First-principles data

compound  theory  remark  dielectric film density [g/cm³]  optical dielectric constant of the insulator
a-Nb₀.₉Hf₀.₁O₂.₄₅ on a ML WS₂ substrate  r²SCAN  a learned potential made the glass; this method failed its lab check  4.241  4.220
amorphous Sc0.8Mg0.2O1.4 on GaN  r²SCAN  a learned potential made the glass  3.576  3.967
amorphous Al0.8Ca0.2O1.4 on 4H-SiC  r²SCAN  a learned potential made the glass  2.839  2.676
a-Ti₀.₈Si₀.₂O₂ on a GaN substrate  r²SCAN  a learned potential made the glass  2.712  3.551
a-Al₀.₉Ta₀.₁O₁.₆ on a ML MoS₂ substrate  r²SCAN  a learned potential made the glass; this method failed its lab check  3.754  2.881
a-Al₀.₇Y₀.₃O₁.₅ on a ML MoTe₂ substrate  r²SCAN  a learned potential made the glass; this method failed its lab check  3.710  3.046
a-Sr₀.₈Nb₀.₂O₁.₃ on a 4H-SiC substrate  r²SCAN  a learned potential made the glass  4.318  3.307
a-TiO₂ on a Si₃Ge substrate  r²SCAN  a learned potential made the glass; this method failed its lab check  3.211  4.547